Simulation summary

Crystal & Symmetry & Case & Method & Adsorption energy of CO by HSE06+D4 [eV] \\
\hline
InNbO4 & P2/c & (010) surface & the study of adsorption in HSE06+D4 (starting from r2SCAN+rVV10's structures) & -0.42 \\
cesium gallium antimonide (Cs$_{6}$GaSb$_{3}$) & P2$_{1}$/m, No. 11 & (10$\bar{1}$) face & the study of adsorption in HSE06+D4 (starting from r2SCAN's structures) & -0.32 \\
rubidium zinc arsenide (RbZn$_{4}$As$_{3}$) & P4/mmm, No. 123 & (001) face & the study of adsorption in HSE06+D4 (starting from r2SCAN's structures) & -0.29 \\
Ag$_{2}$HgGeSe$_{3}$S(010) & Cm, No. 8 & - & the study of adsorption in HSE06+D4 (starting from r2SCAN+rVV10's structures) & -0.44 \\